Simulation summary

Al_i in zircon-type ZrSiO4 was studied in r2SCAN meta-GGA, where its aluminum Bader net charge at a total defect charge of +3 equals 2.59 e, its aluminum Bader net charge at a total defect charge of +1 equals 2.57 e and its aluminum Bader net charge at a total defect charge of 0 equals 2.57 e.